DFT results

Compound	Case	Theory	Remark	Ga 1s binding energy shift without final-state effects, relative to the Ga average in the defect-free film [eV]	Initial-state Ga 1s core-level binding energy shift relative to the same atom in the defect-free structure [eV]
a-InGaZnO4 at a low density of 4.75 g/cm³	Ga atom (with a share of the trapped electrons; neighbours O at 1.84, 1.89 and 1.92 Å; nearest metal In at 2.62 Å; 3.68 Å from the defect) at interstitial H (charge -1; as a hydroxyl; nearest metals Ga at 2.4 Å, Zn at 2.5 Å, In at 2.5 Å, Zn at 3.0 Å and In at 3.0 Å)	r²SCAN	not checked against measurements; a learned potential made the glass; it may ionize in a larger cell; metals trap two of the electrons, and in HSE06 such forms are almost never as stable as charge +1; without the cell's charged background, about 0.2 eV higher per unit of positive charge; with the core hole its sign may differ	-0.30	-0.64
amorphous Ga-Zn oxide (Ga:Zn = 2:1)	Ga atom (bonded to 6 O; to 5 O without the defect; 3.81 Å from the defect) at an O vacancy holding one H (charge +1; as H on metal; the missing O was bonded to 2 Ga and 1 Zn; nearest metals Ga at 1.8 Å, Zn at 2.0 Å, Ga at 2.5 Å, Zn at 3.1 Å and Ga at 3.3 Å)	r²SCAN	not checked against measurements; a learned potential made the glass; without the cell's charged background, about 0.2 eV higher per unit of positive charge; with the core hole its sign may differ	-0.02	0.07
amorphous Ga2O3	Ga atom (bonded to 5 O; 2.85 Å from the defect) at interstitial H (charge +1; as a hydroxyl; nearest metals Ga at 2.2 Å, Ga at 2.3 Å, Ga at 2.6 Å, Ga at 2.9 Å and Ga at 2.9 Å)	r²SCAN	not checked against measurements; a learned potential made the glass; includes a lasting rearrangement of the glass; without the cell's charged background, about 0.2 eV higher per unit of positive charge; with the core hole its sign may differ	-0.17	0.02
a-GaZnO (Ga:Zn = 1:2)	Ga atom (bonded to 4 O; 3.02 Å from the defect) at interstitial H (charge -1; as H on metal; nearest metals Zn at 1.6 Å, Zn at 1.7 Å, Zn at 2.9 Å, Ga at 3.0 Å and Zn at 3.2 Å)	r²SCAN	not checked against measurements; a learned potential made the glass; usually not the lowest form at this charge; without the cell's charged background, about 0.2 eV higher per unit of positive charge; with the core hole its sign may differ	-0.06	-0.02
amorphous Ga-Zn oxide (Ga:Zn = 1:1)	Ga atom (bonded to 4 O; 3.93 Å from the defect) at an O vacancy (charge +2; the missing O was bonded to 1 Ga and 3 Zn; nearest metals Ga at 2.1 Å, Zn at 2.2 Å, Zn at 2.2 Å, Zn at 2.2 Å and Ga at 3.0 Å)	r²SCAN	not checked against measurements; a learned potential made the glass; includes a lasting rearrangement of the glass; without the cell's charged background, about 0.2 eV higher per unit of positive charge; with the core hole its sign may differ	0.32	0.21
non-crystalline In–Ga–Zn oxide with [In]:[Ga]:[Zn] = 4:1:1	Ga atom (bonded to 4 O; 2.48 Å from the defect) at interstitial H (charge -1; as a hydroxyl; nearest metals Ga at 2.5 Å, Zn at 2.7 Å, In at 2.7 Å, Zn at 3.1 Å and In at 3.2 Å)	r²SCAN	not checked against measurements; a learned potential made the glass; it may ionize in a larger cell; metals trap two of the electrons, and in HSE06 such forms are almost never as stable as charge +1; without the cell's charged background, about 0.2 eV higher per unit of positive charge; with the core hole its sign may differ	0.16	0.40
non-crystalline In–Ga–Zn oxide with [In]:[Ga]:[Zn] = 2:2:1	Ga atom (neighbours O at 1.86, 1.87, 1.89 and 1.91 Å; nearest metal Ga at 2.85 Å; 2.8 Å from the defect) at interstitial H (charge +1; as a hydroxyl; nearest metals Ga at 2.4 Å, Zn at 2.5 Å, Ga at 2.5 Å, Ga at 2.8 Å and In at 2.9 Å)	r²SCAN	not checked against measurements; a learned potential made the glass; includes a lasting rearrangement of the glass; without the cell's charged background, about 0.2 eV higher per unit of positive charge; with the core hole its sign may differ	-0.10	-0.41
non-crystalline In–Ga–Zn oxide with [In]:[Ga]:[Zn] = 2:3:1	Ga atom (bonded to 5 O; 3.81 Å from the defect) at an O vacancy (charge 0; the missing O was bonded to 2 In and 1 Ga; nearest metals In at 2.2 Å, In at 2.3 Å, Ga at 2.9 Å, In at 3.0 Å and Zn at 3.4 Å)	r²SCAN	not checked against measurements; a learned potential made the glass; it may ionize in a larger cell; with the core hole its sign may differ	0.43	0.06
non-crystalline In–Ga–Zn oxide with [In]:[Ga]:[Zn] = 2:1:1	Ga atom (with a share of the trapped electrons; neighbours O at 1.87, 1.90 and 1.98 Å; nearest metal In at 2.75 Å; 1.54 Å from the defect) at an O vacancy (charge 0; the missing O was bonded to 1 In, 1 Ga and 1 Zn; nearest metals Ga at 1.5 Å, In at 1.7 Å, Zn at 2.0 Å, Ga at 3.1 Å and Zn at 3.5 Å)	r²SCAN	not checked against measurements; a learned potential made the glass; with the core hole its sign may differ	0.60	0.41
amorphous In-Ga-Zn oxide (In:Ga:Zn = 1:1:4)	Ga atom (bonded to 4 O; 3.79 Å from the defect) at an O vacancy (charge +2; the missing O was bonded to 1 In, 1 Ga and 2 Zn; nearest metals Ga at 2.0 Å, Zn at 2.1 Å, Zn at 2.6 Å, In at 2.7 Å and Zn at 3.2 Å)	r²SCAN	not checked against measurements; a learned potential made the glass; includes a lasting rearrangement of the glass; without the cell's charged background, about 0.2 eV higher per unit of positive charge; with the core hole its sign may differ	0.68	0.47
a-InGaO (In:Ga = 1:1)	Ga atom (bonded to 4 O; 3.38 Å from the defect) at an O vacancy holding one H (charge +1; as H on metal; the missing O was bonded to 3 In; nearest metals In at 2.0 Å, In at 2.2 Å, In at 2.5 Å, Ga at 3.4 Å and In at 3.4 Å)	r²SCAN	not checked against measurements; a learned potential made the glass; without the cell's charged background, about 0.2 eV higher per unit of positive charge; with the core hole its sign may differ	0.23	0.20
non-crystalline In–Ga–Zn oxide with [In]:[Ga]:[Zn] = 3:1:1	Ga atom (bonded to 4 O and 1 H; to 4 O without the defect; 2.12 Å from the defect) at interstitial H (charge -1; as H on metal; nearest metals Ga at 1.6 Å, Ga at 2.1 Å, Ga at 3.1 Å, In at 3.2 Å and In at 3.2 Å)	r²SCAN	not checked against measurements; a learned potential made the glass; usually not the lowest form at this charge; without the cell's charged background, about 0.2 eV higher per unit of positive charge; with the core hole its sign may differ	-0.18	0.05
non-crystalline In–Ga–Zn oxide with [In]:[Ga]:[Zn] = 5:1:3	Ga atom (bonded to 4 O; 3.35 Å from the defect) at an O vacancy holding one H (charge +1; as H on metal; the missing O was bonded to 1 Ga and 2 Zn; nearest metals Ga at 1.9 Å, Zn at 2.0 Å, Zn at 2.3 Å, In at 3.0 Å and Ga at 3.4 Å)	r²SCAN	not checked against measurements; a learned potential made the glass; without the cell's charged background, about 0.2 eV higher per unit of positive charge; with the core hole its sign may differ	-0.14	0.05
non-crystalline In–Ga–Zn oxide with [In]:[Ga]:[Zn] = 1:1:2	Ga atom (bonded to 4 O; 2.42 Å from the defect) at interstitial H (charge +1; as a hydroxyl; nearest metals Zn at 2.3 Å, Ga at 2.4 Å, Ga at 2.7 Å, Zn at 2.9 Å and Zn at 3.1 Å)	r²SCAN	not checked against measurements; a learned potential made the glass; includes a lasting rearrangement of the glass; without the cell's charged background, about 0.2 eV higher per unit of positive charge; with the core hole its sign may differ	0.10	0.18
non-crystalline In–Ga–Zn oxide with [In]:[Ga]:[Zn] = 1:3:2	Ga atom (bonded to 4 O; to 5 O without the defect; 3.79 Å from the defect) at an O vacancy holding one H (charge +1; as H on metal; the missing O was bonded to 2 Ga and 1 Zn; nearest metals Ga at 2.0 Å, Ga at 2.0 Å, Zn at 2.9 Å, Ga at 3.2 Å and Ga at 3.3 Å)	r²SCAN	not checked against measurements; a learned potential made the glass; without the cell's charged background, about 0.2 eV higher per unit of positive charge; with the core hole its sign may differ	-0.07	0.12
non-crystalline In–Ga–Zn oxide with [In]:[Ga]:[Zn] = 4:2:3	Ga atom (bonded to 4 O; 2.43 Å from the defect) at interstitial H (charge -1; as a hydroxyl; nearest metals Ga at 2.4 Å, Zn at 2.5 Å, Ga at 2.8 Å, Ga at 2.9 Å and In at 3.0 Å)	r²SCAN	not checked against measurements; a learned potential made the glass; it may ionize in a larger cell; metals trap two of the electrons, and in HSE06 such forms are almost never as stable as charge +1; includes a lasting rearrangement of the glass; without the cell's charged background, about 0.2 eV higher per unit of positive charge; with the core hole its sign may differ	0.16	0.10